- SrCoC in P2₁/c, No. 14: r2SCAN meta-GGA absorption cross section per unit volume of a small sphere in water from 400 to 700 nm 18 μm²/μm³, absorption cross section per unit volume of a small sphere in water from 700 to 1350 nm 5.1 μm²/μm³
- Zr₂RuGe₂ in C2/m, No. 12: r2SCAN meta-GGA absorption cross section per unit volume of a small sphere in water from 400 to 700 nm 12 μm²/μm³, absorption cross section per unit volume of a small sphere in water from 700 to 1350 nm 4.9 μm²/μm³